| Formula | Space group | Case | Theory | Remark | Ionization energy [eV] | experiment |
|---|---|---|---|---|---|---|
| PbSnS2 | #123 | (110) surface plane, t_film = 5.9 Å | LAK | - | 4.28 | - |
| Bi2Te2Se | #166 | two-dimensional (2D) nanosheet, N = 3 layers | revPBE+D3 | - | 4.99 | - |
| B2NP | #156 | (11-20) surface plane, t_film = 8.7 Å | PBEsol | - | 4.75 | - |
| TiZrSr2O6 | #87 | (100) surface plane, t_film = 8.4 Å | PBE | - | 6.00 | - |
| Li5NCl2 | R-3m | (11-20) surface, 9.0 Å film | PBEsol | - | 3.56 | - |
| ZnTe | - | (10-10) thin film, approximately 7 Å thick | PBEsol+D3 | - | 5.24 | - |
| Bi2Sb4Se2Te7 | #8 | two-dimensional (2D) nanosheet, N = 2 layers | PBE+D3 | doubtful | 4.88 | - |
| MoWO6 | #6 | two-dimensional (2D) nanosheet, 1 ML | PBE | doubtful | 8.73 | - |
| Au2SO4 | #70 | two-dimensional (2D) nanosheet, N = 4 layers | r2SCAN+rVV10 | - | 5.76 | - |
| Ga2In3P4As | #160 | (11-20) surface plane, t_film = 4.1 Å | PBE | - | 5.42 | - |
| RbF | #225 | (001) surface plane, t_film = 13.7 Å | PBEsol | - | 5.44 | - |
| InGaAlBSb4 | Cm | (010) surface, 6.4 Å film | r²SCAN | - | 4.99 | - |
| AlGa2As2Sb | #156 | (11-20) surface plane, t_film = 10.3 Å | TPSS | - | 4.86 | - |
| BiSbS3 | Cm | sheet, 1 layer | PBEsol+D3 | - | 6.07 | - |
| γ-InSe | R3m | sheet, 3 layers | PBE+D3(BJ) | - | 5.48 | - |
| hexagonal GaP | - | (11-20) surface plane, t_film = 3.8 Å | WC | - | 5.83 | GaP (F-43m): ionisation energy 5.83 eV (photothreshold) |